First-principles data

Task: estimate the HSE06 result for the Ni_i defect in wurtzite GaN (charge +1, spin 1/2, about Cs symmetry, nucleus: Ga with 4 N at 1.94 to 1.95 Å, 3.92 Å from the atom with the most spin, mean of 2 alike) (remark: the isotropic part lacks core polarization).
Answer: isotropic ⁶⁹Ga hyperfine coupling a 55.4 MHz and axial ⁶⁹Ga hyperfine coupling b (A∥ = a + 2b) 4.09 MHz

Q: What does PBEsol on HSE06 geometries give for the V_Ga defect in monoclinic GaInO4Zn (P2/m, monoclinic) (Ga and Zn ordered in rows, charge 0, spin 1/2, about C1 symmetry, nucleus: Ga with 4 O at 1.78 to 1.89 Å, 4.01 Å from the atom with the most spin) (remark: the state is in doubt; the isotropic part lacks core polarization)?
A: The isotropic ⁶⁹Ga hyperfine coupling a is -6.42 MHz and the axial ⁶⁹Ga hyperfine coupling b (A∥ = a + 2b) is 0.43 MHz.

Q: What does PBEsol on HSE06 geometries give for the Mg_Ga defect in monoclinic Ga2O3 (charge 0, spin 1/2, on the Ga site with 6 O at a mean 2.00 Å, about C1 symmetry, nucleus: Ga with 4 O at 1.81 to 1.86 Å, 3.29 Å from the atom with the most spin) (remark: the isotropic part lacks core polarization)?
A: The isotropic ⁶⁹Ga hyperfine coupling a is -18.3 MHz and the axial ⁶⁹Ga hyperfine coupling b (A∥ = a + 2b) is 0.66 MHz.

Q: What does r²SCAN on HSE06 geometries give for V_As–N_As in ZB AsGa (charge 0, spin 1/2, about C1 symmetry, nucleus: Ga with 1 N at 2.04 Å and 3 As at 2.49 to 2.50 Å, 3.41 Å from the atom with the most spin) (remark: this charge is never the stable one; the isotropic part lacks core polarization; in a test radical the isotropic part was over 25% off the all-electron value)?
A: The isotropic ⁶⁹Ga hyperfine coupling a is 95.2 MHz and the axial ⁶⁹Ga hyperfine coupling b (A∥ = a + 2b) is 4.65 MHz.